Computed values

Q: What does HSE06 (partly with r2SCAN force constants) + T-matrix and Boltzmann transport give for Se at the O position in ZnInGaO4 in #160 (ordered cell, site: O, coordination: 1 Ga + 3 Zn, charge: 0, defect conc.: 1E+20 cm-3) (remark: the same calculation in r2SCAN missed its lab check; the real, disordered material conducts heat much less well)?
A: The mean phonon-defect scattering rate from the force-constant change alone (0.5 THz) is 0.0066 ns⁻¹ and the mean phonon-defect scattering rate from the force-constant change alone (1.5 THz) is 1.4 ns⁻¹.

Q: What does r2SCAN + T-matrix and Boltzmann transport give for Re at the Si position in 4H-SiC (4H, Si(h) site, charge state +1, 2 unpaired electrons, free-carrier scattering neglected, defect concentration 1×10²⁰ cm⁻³) (remark: this method missed its lab check on dopants that give free carriers; the defect's scattering is probably a little low; leaves out scattering by the defect's spin or reorientation)?
A: The mean phonon-defect scattering rate from the force-constant change alone (2 THz) is 0.081 ns⁻¹, the mean phonon-defect scattering rate from the force-constant change alone (3 THz) is 0.42 ns⁻¹, the mean phonon-defect scattering rate from the force-constant change alone (4 THz) is 1.4 ns⁻¹, the mean phonon-defect scattering rate from the force-constant change alone (6 THz) is 8.6 ns⁻¹, the mean phonon-defect scattering rate from the force-constant change alone (8 THz) is 66 ns⁻¹ and the mean phonon-defect scattering rate from the force-constant change alone (12 THz) is 43 ns⁻¹.

Q: What does PBEsol (partly with r2SCAN force constants) + T-matrix and Boltzmann transport give for Cr at the Zn position in zincite (ZnO) (defect charge +2, spin moment 2 μB, concentration 1·10²⁰ cm⁻³, neglecting scattering by free electrons and holes) (remark: the same calculation in r2SCAN missed its lab check on dopants that give free carriers; the defect's scattering is probably a little low; leaves out scattering by the defect's spin or reorientation)?
A: The mean phonon-defect scattering rate from the force-constant change alone (1.5 THz) is 1.3 ns⁻¹, the mean phonon-defect scattering rate from the force-constant change alone (2 THz) is 4.8 ns⁻¹, the mean phonon-defect scattering rate from the force-constant change alone (3 THz) is 48 ns⁻¹ and the mean phonon-defect scattering rate from the force-constant change alone (4 THz) is 52 ns⁻¹.

Q: What does HSE06 (partly with r2SCAN force constants) + T-matrix and Boltzmann transport give for Na at the Ga position in β-Ga2O3 in #12 (1 × 10²⁰ charge-neutral defects per cm³ on octahedral gallium sites) (remark: the same calculation in r2SCAN missed its lab check; rough, as an atom is too loosely held to be harmonic)?
A: The mean phonon-defect scattering rate from the force-constant change alone (1.5 THz) is 210 ns⁻¹, the mean phonon-defect scattering rate from the force-constant change alone (2 THz) is 57 ns⁻¹, the mean phonon-defect scattering rate from the force-constant change alone (3 THz) is 140 ns⁻¹, the mean phonon-defect scattering rate from the force-constant change alone (4 THz) is 130 ns⁻¹ and the mean phonon-defect scattering rate from the force-constant change alone (6 THz) is 130 ns⁻¹.

Task: estimate the PBEsol (partly with r2SCAN force constants) + T-matrix and Boltzmann transport result for Nb at the Ga position in wurtzite GaN (q = +1, 1 unpaired spin, defect density 1e20 cm⁻³, without phonon-carrier scattering) (remark: the same calculation in r2SCAN missed its lab check on dopants that give free carriers; the defect's scattering is probably a little low; leaves out scattering by the defect's spin or reorientation; from a small supercell, whose images affect the defect strongly; sensitive to a small gap between the defect's levels).
Answer: mean phonon-defect scattering rate from the force-constant change alone (1 THz) 0.26 ns⁻¹, mean phonon-defect scattering rate from the force-constant change alone (1.5 THz) 1.7 ns⁻¹, mean phonon-defect scattering rate from the force-constant change alone (2 THz) 9.9 ns⁻¹, mean phonon-defect scattering rate from the force-constant change alone (3 THz) 85 ns⁻¹, mean phonon-defect scattering rate from the force-constant change alone (4 THz) 49 ns⁻¹ and mean phonon-defect scattering rate from the force-constant change alone (6 THz) 34 ns⁻¹

Q: What does HSE06 (partly with r2SCAN force constants) + T-matrix and Boltzmann transport give for C at the N position in wurtzite AlN in #186 (1E20 defects/cm3 of charge +5, C shifted off its lattice site (interstitial-like, adjacent vacancy), phonon scattering by carriers not included) (remark: the same calculation in r2SCAN missed its lab check on dopants that give free carriers; the defect's scattering is probably a little low; the force constants are rough)?
A: The mean phonon-defect scattering rate from the force-constant change alone (2 THz) is 3.0 ns⁻¹, the mean phonon-defect scattering rate from the force-constant change alone (3 THz) is 18 ns⁻¹, the mean phonon-defect scattering rate from the force-constant change alone (4 THz) is 80 ns⁻¹, the mean phonon-defect scattering rate from the force-constant change alone (6 THz) is 420 ns⁻¹, the mean phonon-defect scattering rate from the force-constant change alone (8 THz) is 290 ns⁻¹ and the mean phonon-defect scattering rate from the force-constant change alone (12 THz) is 270 ns⁻¹.

Task: estimate the r2SCAN + T-matrix and Boltzmann transport result for H at the P position in c-BP (q = -1, spin 1/2, with off-center relaxation of H, defects at 1×10²⁶ m⁻³, phonon-electron scattering omitted) (remark: this method missed its lab check on dopants that give free carriers; leaves out scattering by the defect's spin or reorientation).
Answer: mean phonon-defect scattering rate from the force-constant change alone (1.5 THz) 0.22 ns⁻¹, mean phonon-defect scattering rate from the force-constant change alone (2 THz) 0.80 ns⁻¹, mean phonon-defect scattering rate from the force-constant change alone (3 THz) 11 ns⁻¹, mean phonon-defect scattering rate from the force-constant change alone (4 THz) 160 ns⁻¹, mean phonon-defect scattering rate from the force-constant change alone (6 THz) 150 ns⁻¹ and mean phonon-defect scattering rate from the force-constant change alone (8 THz) 130 ns⁻¹